{"formula": "Cl-passivated Si(100)-2×1 with each dimer atom bonded to one Cl", "case": "Mo(CO)6 adsorbed, supercell area of 1.18 nm²", "xc": "r²SCAN+rVV10", "adsorption-induced change in cell dipole moment, positive with the positive end outward [e Å]": 0.00, "ΔE_ZPE of adsorption [eV]": 0.01, "molar entropy of adsorption (harmonic) at 250 °C and 1 bar [J/(mol K)]": -161}
{"formula": "SiH₂Cl₂(ads) on clean W(110)", "case": "coverage 0.88 per nm², reacted: split into SiH2 (on W) and 2 × Cl (on W), 2 Si-Cl bonds opened", "xc": "vdW-DF2", "remark": "the same calculation in r2SCAN+rVV10 missed its lab check; other products may be lower", "adsorption energy with surface reaction, referenced to the gas-phase molecule (exothermic negative) [eV]": -2.79}
{"formula": "unsupported w-ZnO(101̄0) film (P6_3mc, 6 cation layers)", "case": "2×1 surface unit cell, area 34 Å², HCl adsorbed on both sides, 2 on each", "xc": "r²SCAN+rVV10", "remark": "not checked against measurements", "specific surface energy (mean of both faces, relative to the crystal and free HCl at 0 K) [J m-2]": -0.66, "total energy referenced to the bulk P63mc wurtzite crystal and isolated HCl molecules (T = 0 K) [meV per cation]": -114.9, "adsorption energy per HCl relative to the bare film (negative if favorable) [eV]": -2.045}
{"formula": "fluorinated α-Al₂O₃(0001) (15.3 bridging F/nm²) after adsorption of 5.8 HF/nm²", "case": "cell area 1.37 nm²", "xc": "r²SCAN+rVV10", "remark": "a rebuilt layer, which a real surface needn't reach", "pre-modification mean Bader charge of surface Al that becomes bonded to 1 added F [e]": 2.60, "mean Bader charge of surface Al bonded to 1 added F, after modification [e]": 2.61, "initial average length of the back bonds to fluorine and oxygen left intact by the modification, for surface aluminum that binds 1 of the introduced fluorine atoms [Å]": 1.900, "mean back-bond length after the modification step for surface aluminum bearing 1 added F (intact bonds to fluorine and oxygen only) [Å]": 1.869}
{"formula": "rock-salt MgO supercell with 4 of its 16 Mg atoms replaced by Be", "case": "one quasi-random cell, (111) film clamped to the lattice of NbN, space group P1, pseudocubic axes a ≤ b ≤ c, single domain at 0 K and fixed strain", "xc": "GGA-PBEsol", "remark": "not checked against measurements; the rock-salt cell is probably only metastable; the rock-salt cell is far from its ideal form; for one orientation of the dopants; r2SCAN+rVV10 missed a lab check of how strain shifts anatase's soft mode; r2SCAN+rVV10 misses the rise in permittivity seen in real (Be,Mg)O films", "out-of-plane induced polarization at 1 MV/cm (softer sense) [μC/cm²]": 1.15, "volumetric energy storage density (ESD) at 1 MV/cm across the film thickness in the softer bias polarity [J/cm³]": 0.58}
{"formula": "reaction Ru(EtCp)2(g) + SiH3CH3(g) → RuSi(s) + 2 cyclo[C(CHCH3)CHCHCHCH](g) + 1/7 cyclo[C(CCH2)CHCHCHCH](g) + 25/7 H2(g)", "xc": "CCSD(T) with measured sublimation enthalpies and rev-vdW-DF2's formation energy of the solid", "reaction enthalpy ΔH at T = 298 K [eV]": 2.42}
{"formula": "BHCl₂ adsorbed on the Co(0001) surface", "xc": "optB88-vdW//rev-vdW-DF2", "remark": "the same calculation in rev-vdW-DF2 missed its lab check", "chemisorption or physisorption energy (negative if bound) [eV]": -1.55, "formation energy relative to HCl(g), BH₃(g) and H₂(g) [eV]": -3.34}
{"formula": "NHNH adsorbed on the Ir(211) surface", "xc": "optB88-vdW//rev-vdW-DF2", "remark": "the same calculation in rev-vdW-DF2 missed its lab check", "chemisorption or physisorption energy (negative if bound) [eV]": -2.96, "formation energy (reference species: NH₃(g), H₂(g)) [eV]": 0.22}